First-principles data

| formula | symmetry | case | theory | highest spin magnetic moment among all atomic sites [Bohr magnetons] |
|---|---|---|---|---|
| SrCoAsO6(11-20) surface | No. 149 | 7.3 Å thick film | r2SCAN | 1.177 |